Simulation summary

InBaSb (space group Cmc2_1); r²SCAN; mean atomic volume 38.0 A^3/atom
LuYO2H2 (space group P-4m2); GGA-PBEsol; mean atomic volume 11.6 A^3/atom